LiW2P3 in P63/mmc, no spin
functional: PBE
volumetric mass density: 8.35 g cm⁻³
cohesive energy: 5.28 eV atom⁻¹
total density of states (TDOS) at EF: 0.35 per eV per atom